| Formula | Symmetry | Functional | Cell volume per atom [Å3/atom] |
|---|---|---|---|
| tetragonal Ba4HfZrPb2O12 | I4/mmm | MACE-MPA-0 (machine-learned potential) | 16 |